{"compound": "sigma-5 (210)[001] symmetric tilt grain boundary in fcc Cu with Mo impurity", "system": "site of lowest segregation energy, one solute atom per 0.86 nm²", "method": "r2SCAN meta-GGA", "nearest Cu neighbour distance from the Mo solute [Å]": 2.63, "Bader charge on the Mo solute atom [e]": 0.62, "magnetic moment of the Mo solute (Hirshfeld) [μB]": 1.40, "Voronoi polyhedral volume of the Mo solute atom [Å3]": 14.0}